Computed values

Rh2Ni in Immm / r2SCAN-L / electronic density of states near the Fermi level (within about 0.2 eV): 1.719 states/eV per atom / average Fermi velocity: 2.634 10⁵ m/s
MoLuO4Cl in P-1, No. 2, (001) plane strained biaxially by +1% / r2SCAN / calculated Eg^dir: 3.400 eV
L12 CrPt3 in Pm-3m, +1.5% biaxial strain in the (001) plane, other dimensions held / r2SCAN / lowest Γ-point phonon frequency excluding acoustic modes (imaginary reported as negative): 109.1 cm^-1
Sc2LaNO2 in P-3m1, No. 164 / r2SCAN / volume: 12.9 A^3/atom
Al2Li2SSe3 in C2, No. 5 / LDA / volume: 21.4 A^3/atom
silicon(IV) sulfide (SiS2) in Pnnm, No. 58 / HSE06 / calculated band gap Eg: 1.63 eV
TaSn2Se4Te2 in C2/m, No. 12 / HSE06 / calculated band gap Eg: 0.00 eV
Al5Rh3 in Cmm2, No. 35 / revTPSS (remark: doubtful: it includes the strain energy of another functional's geometry) / E_form: -0.66 eV/atom
Cd6SeTe5 in P-4m2, No. 115 / Stillinger-Weber (force field) / elastic stiffness constant C44: 24.97 GPa / Poisson's ratio from the Hill-averaged bulk and shear moduli: 0.293 / longitudinal sound speed in the polycrystalline material: 3.520 km s⁻¹ / transverse acoustic velocity vT in polycrystalline form: 1.904 km s⁻¹ / θD from the mean sound velocity: 197.5 K
SnInSrH in P3m1, No. 156 / r2SCAN / calculated Eg^dir: 0.906 eV
Ti2GeSi3 in P4/mmm / r2SCAN / electronic density of states near the Fermi level (within about 0.4 eV): 0.704 states/eV per atom
Ru2YSrSi2 in P4mm, No. 99 / PBEsol / electronic density of states near the Fermi level (within about 0.2 eV): 0.705 states/eV per atom / G_VRH: 43.30 GPa / aggregate Young's modulus Y (VRH): 105.1 GPa / elastic stiffness constant C11: 190.6 GPa / elastic stiffness constant C12: 63.37 GPa / elastic stiffness constant C13: 37.17 GPa
BiAlNb6 in Pm-3, No. 200 / MACE-MPA-0 (machine-learned potential) / lowest Γ-point phonon frequency excluding acoustic modes (imaginary reported as negative): 96.43 cm^-1
Ga4InAs2Sb3 in R3m, No. 160, -1.5% strain applied along the [0001] axis / PET-OMat-S (machine-learned potential) (remark: without LO-TO splitting) / highest optical phonon frequency at Γ: 245 cm^-1
Ga3AlPAs3 in Pmm2 / AM05 (remark: doubtful: it includes the strain energy of another functional's geometry) / E_form: -0.37 eV/atom
AgV5 in Cmmm, No. 65 / HSE06 / volume: 13.7 A^3/atom
calcium metaniobate (CaNb2O6) in C2/m, No. 12 / HSE06 / lowest Γ-point phonon frequency excluding acoustic modes (imaginary reported as negative): 146.6 cm^-1
NiCo2PtGe2 in Pmm2, No. 25 / TM / calculated band gap Eg: 0.00 eV
PbCaO2S in P4mm, No. 99 / r2SCAN / volume: 18.8 A^3/atom
K2Sb2SSe3 in P1 / HSE06 / length of lattice vector a: 6.556 Å / b lattice parameter: 6.694 Å / lattice parameter c: 7.148 Å / mass density: 3.669 g/cc / avg. NN distance rNN: 2.714 Å / average distance between K and its 6 nearest neighbours: 3.356 Å
GaIn2P2Sb in I-4m2, No. 119, at 1 GPa / evGW0@r2SCAN / calculated Eg^dir: 0.945 eV
Ra2AuInO4 in P4/mmm / HSE06 / lowest Γ-point phonon frequency excluding acoustic modes (imaginary reported as negative): 57.55 cm^-1
Al4Ag5Zn3 in Cm, No. 8 / PBEsol+D3(BJ) (remark: doubtful: it includes the strain energy of another functional's geometry) / E_form: -0.08 eV/atom
Pt3ZnGa2 in P4/mmm / vdW-DF / calculated band gap Eg: 0.00 eV
Pd5Ti3 in P4/mmm, No. 123, +3% biaxial (001) strain at constant perpendicular cell length / r2SCAN / electronic density of states near the Fermi level (within about 0.2 eV): 0.626 states/eV per atom / strain energy per atom: 31.06 meV/atom / mean in-plane stress σ∥ (positive = tensile): 10.02 GPa
Al2GaN3 in I-4m2, No. 119, +0.8% strain applied along the [100] axis / PBEsol / volume: 10.8 A^3/atom
MoNbN in P4/nmm, No. 129, (001) plane strained biaxially by +1% / LDA / volume: 12.3 A^3/atom
CdMgSTe in P3m1, No. 156, +1% strain applied along the [0001] axis / HSE06 / calculated Eg^dir: 1.514 eV / strain energy per atom: 0.541 meV/atom / σ (uniaxial, tension positive): 0.601 GPa
Ti3HfSi2C6 in P3m1, No. 156, (0001) plane strained biaxially by -1.5% / LDA / calculated band gap Eg: 0.51 eV
HfZr2C3 in P3m1 / RS-DDH / calculated band gap Eg: 0.73 eV
CsRbLiRhBr6 in P3m1 / PBEsol / lowest Γ-point phonon frequency excluding acoustic modes (imaginary reported as negative): 35.22 cm^-1 / average high-frequency dielectric constant: 3.818 / directionally averaged long-wavelength refractive index: 1.954
Ca2MgN2 in C2/m, -1% biaxial strain in the (001) plane / r2SCAN / strain energy per atom: 1.759 meV/atom / mean in-plane stress σ∥ (positive = tensile): -1.642 GPa